monoclinic sodium hydroxide, ε_[100] = -1%, uniaxial | GW (G0W0@PBE) | calculated energy gap 5.66 eV
W4Se5S3 (Cm), (100) biaxial strain, ε∥ = -3.6%, ε⊥ = 0 | GFN1-xTB (tight binding) | calculated energy gap 1.06 eV